Li$_{3}$O$_{2}$Tl in R-3m, #166 / time-dependent LDA / position of the main maximum of −Im(1/ε) in TD-DFT 17.7 eV
Be$_{3}$P$_{2}$ in I4$_{1}$/acd, #142 / time-dependent r2SCAN / position of the main maximum of −Im(1/ε) in TD-DFT 19.2 eV
Rb2CuRhCl6 in Fm-3m / time-dependent r2SCAN / position of the main maximum of −Im(1/ε) in TD-DFT 24.0 eV